[r2SCAN+rVV10] bare AlN(10-10), etch step PF3(g) → F (on 1 Al) + PF2 (on 1 Al and 1 N) (PF3 breaking its P-F bond), 0.93 nm² cell (remark: not checked against measurements): adsorption energy ΔE_ads of the unreacted species (more negative = more strongly bound) = -1.01 eV, E(product) − E(separated reactants) = -3.60 eV